DFT results

Task: estimate the DFT (r2SCAN) result for MgTiRhPd in F-43m.
Answer: mean Bader effective charge QB of Mg 1.58 e, mean Bader effective charge QB of Ti 1.49 e, mean Bader effective charge QB of Rh -1.65 e and mean Bader effective charge QB of Pd -1.43 e

Task: estimate the r²SCAN+rVV10 shifted to the HSE06 gap result for the strontium tin sulfide Sr3SnS4 in Pmm2, No. 25.
Answer: theoretical absorption onset energy minus bandgap 0.02 eV, photon energy at which the direct absorption coefficient reaches 10 μm⁻¹ 2.55 eV, absorption coefficient at 589 nm from direct transitions 6.7 per μm and ideal solar cell efficiency for a 0.5 μm thick absorber with direct absorption only 32.3 %

Task: estimate the DFT (r2SCAN) result for intermetallic Sr2Ag3Ga5 in P-4m2, No. 115.
Answer: maximum ρλ over the transport axes 32.7 ×10⁻¹⁶ Ω m²

Q: What does r²SCAN+rVV10 give for the lithium neptunium bromide LiNpBr5 in C2/c, No. 15?
A: The V/N is 33.7 Å³/atom.

Q: What does DFT (r2SCAN) give for Dy3FeGaS7 in P63?
A: The Dy 5d orbital occupancy per atom is 1.8, the Fe 3d orbital occupancy per atom is 6.4, the normalized first moment of the occupied Fe 3d projected density of states about the VBM is -3.24 eV, the Ga 4s orbital occupancy per atom is 0.9, the normalized first moment of the occupied Ga 4s projected density of states about the VBM is -8.70 eV and the Ga 4p orbital occupancy per atom is 1.7.

Q: What does DFT (r2SCAN) give for Mg2Zn2As3 in C2/m?
A: The density of states effective mass for electrons is 0.30 m0, the NC (300 K) is 4e+18 cm⁻³, the energy separation between the two lowest conduction bands is 0.81 eV, the hole effective mass is 0.47 m0, the hole density-of-states effective mass is 1.4 m0 and the NV (300 K) is 4.3e+19 cm⁻³.

Q: What does DFT (r2SCAN) give for Y6Fe2Al in Immm?
A: The PDOS(EF) of yttrium 4d orbitals per eV per atom of Y is 0.68, the PDOS(EF) of iron 3d orbitals per eV per atom of Fe is 0.56 and the PDOS(EF) of aluminum 3p orbitals per eV per atom of Al is 0.29.

Q: What does DFT (r2SCAN) give for the scandium magnesium arsenide Sc5MgAs6 in C2/m, No. 12?
A: The unscreened free-electron (Drude) plasma energy is 2.91 eV, the lowest volume plasmon energy Ep is 17.15 eV, the interband transition threshold is 0.42 eV, the total solar absorptance of an opaque surface is 59 %, the luminous transmittance of a 10 nm thick film is 38 % and the energy width ΔE of the hyperbolic window is 0.00 eV.

Q: What does DFT (r2SCAN) give for PbO2 (lead dioxide) in Pnma, No. 62?
A: The volume-normalized absorption cross section of a small nanosphere in water (400–700 nm) is 8.4 μm²/μm³ and the volume-normalized absorption cross section of a small nanosphere in water (700–1350 nm) is 3.2 μm²/μm³.

Q: What does DFT (r2SCAN) give for ScTi2AuN in P4/mmm?
A: The net spin moment is 0.00 μB/atom.

Q: What does DFT (r2SCAN) give for intermetallic ScMgCo in Cmcm, No. 63?
A: The Vzz at the Sc nucleus is 2.40 ×10²¹ V/m², the quadrupole asymmetry parameter for scandium is 0.46, the magnitude of e²qQ/h at the Sc site is 12.8 MHz, the Sc NQR frequency ν_NQR (highest line) is 2.68 MHz, the Vzz at the Mg nucleus is -1.32 ×10²¹ V/m² and the quadrupole asymmetry parameter for magnesium is 0.16.

Q: What does DFT (r2SCAN) give for the bismuth zinc indium sulfide BiZnInS4 in Imma, No. 74?
A: The Bi 6s orbital occupancy per atom is 2.0, the normalized first moment of the occupied Bi 6s projected density of states about the VBM is -9.68 eV, the Bi 6p orbital occupancy per atom is 2.1, the Zn 3d orbital occupancy per atom is 10, the normalized first moment of the occupied Zn 3d projected density of states about the VBM is -6.76 eV and the In 5s orbital occupancy per atom is 0.9.

Q: What does r²SCAN+U give for the copper magnesium iron oxide Cu3MgFe4O12 in Im-3, No. 204?
A: The mean Bader effective charge QB of Cu is 1.29 e, the mean Bader effective charge QB of Mg is 1.80 e, the mean Bader effective charge QB of Fe is 1.96 e and the mean Bader effective charge QB of O is -1.13 e.

Task: estimate the r²SCAN+U result for vanadium dioxide(B).
Answer: elastic constant C44 61.9 GPa, elastic constant C55 49.2 GPa, elastic constant C66 55.6 GPa, elastic constant C15 -6.1 GPa, elastic constant C25 -3.2 GPa and elastic constant C35 -10.0 GPa

Q: What does DFT (r2SCAN) give for intermetallic Ti2Ir5Pt in Pbam, No. 55?
A: The ε1 at 633 nm is 24 and the imaginary dielectric function ε2(633 nm) is 40.

Task: estimate the DFT (r2SCAN) result for the lithium calcium silicide LiCa2Si3 in Pnnm, No. 58.
Answer: maximum ρλ over the transport axes 675 ×10⁻¹⁶ Ω m²